SrCu6F8 (R-3), +0.75% biaxial strain in the (0001) plane by r2SCAN => strain perpendicular to the (0001) plane -0.954 %
Ti-W-Al compound TiWAl10 (P312), ε_biax = +1.5% in the (0001) plane by PBEsol => strain perpendicular to the (0001) plane -0.852 %
LiLuS2 (R-3m), -3% biaxial strain in the (0001) plane by HSE06 => strain perpendicular to the (0001) plane 1.557 %
LaInS2 (R-3m), -1.5% biaxial strain in the (0001) plane by HSE06 => strain perpendicular to the (0001) plane 1.254 %
CdHg3Zn3Te7 (R3m), +1.2% biaxial strain in the (0001) plane by r2SCAN => strain perpendicular to the (0001) plane -0.831 %
ordered MgS0.5Se0.25Te0.25 (P3m1), ε_biax = +2% in the (0001) plane by PBEsol => strain perpendicular to the (0001) plane -2.444 %
cadmium tin oxide CdSnO3 (R-3c), ε_biax = -2% in the (0001) plane by r2SCAN => strain perpendicular to the (0001) plane 2.091 %
NbHf2Se2Te4 (P3m1), ε_biax = +3% in the (0001) plane by r2SCAN+D3(BJ) => strain perpendicular to the (0001) plane -1.562 %
Nb2V3Mo (R-3m), -2% biaxial strain in the (0001) plane by r2SCAN => strain perpendicular to the (0001) plane 2.141 %
tantalum gallium selenide Ta2GaSe2 (R-3m), ε_biax = -1.5% in the (0001) plane by r2SCAN+D3(BJ) => strain perpendicular to the (0001) plane 1.480 %
calcium cobalt copper boride CaCo3CuB (P6/mmm), ε_biax = +0.75% in the (0001) plane by PBEsol => strain perpendicular to the (0001) plane -0.665 %
ordered Si0.375Ge0.625 (R3m), ε_biax = -1.5% in the (0001) plane by HSE06 => strain perpendicular to the (0001) plane 0.556 %
Nb2Ta2SiC2 (R3m), ε_biax = -1.2% in the (0001) plane by r2SCAN => strain perpendicular to the (0001) plane 1.279 %
Mo2WS2Se2Te2 (P3m1), ε_biax = -3% in the (0001) plane by r2SCAN+D3(BJ) => strain perpendicular to the (0001) plane 1.107 %
NpH3 (P-3m1), +3.6% biaxial strain in the (0001) plane by PBEsol => strain perpendicular to the (0001) plane -0.946 %
ordered Hf0.5Zr0.5SeTe (P-3m1), ε_biax = +1% in the (0001) plane by r2SCAN+D3(BJ) => strain perpendicular to the (0001) plane -0.546 %
ordered SnZn0.5Cd0.5Te2 (P3m1), ε_biax = +1% in the (0001) plane by r2SCAN+rVV10 => strain perpendicular to the (0001) plane -0.555 %
silver cerium nitride Ag2CeN2 (P-3m1), ε_biax = -2.4% in the (0001) plane by r2SCAN => strain perpendicular to the (0001) plane 3.677 %
NaNCO (R3m), ε_biax = -2.4% in the (0001) plane by PBEsol => strain perpendicular to the (0001) plane 1.099 %
La-Rh-Ag-In compound La4RhAg2In (R-3m), ε_biax = +1% in the (0001) plane by r2SCAN => strain perpendicular to the (0001) plane -0.792 %
Mg3IrO6 (R-3), -2% biaxial strain in the (0001) plane by r2SCAN => strain perpendicular to the (0001) plane 2.100 %
palladium silicide Pd3Si4 (R-3m), ε_biax = +2.4% in the (0001) plane by r2SCAN => strain perpendicular to the (0001) plane -1.805 %
CoPt2Ni9 (P-3m1), -0.5% biaxial strain in the (0001) plane by PBEsol => strain perpendicular to the (0001) plane 0.335 %
SbS (P-3m1), -0.5% biaxial strain in the (0001) plane by r2SCAN+D3(BJ) => strain perpendicular to the (0001) plane 0.829 %